Simulation summary

| compound | system | method | remark | relative energy with respect to the ferroelectric Pca2_1 film [meV per formula unit] |
|---|---|---|---|---|
| Y-doped monoclinic HfO₂ (P21/c) with Y on 6.25% of cation sites and charge-compensating vacancies on 1.56% of O sites | +1% biaxial strain relative to the polar phase's (111) plane, lowest-energy orientation for this phase, one Hf₃₀Y₂O₆₃ SQS cell | DFT (PBEsol) | not checked against measurements | 24.3 |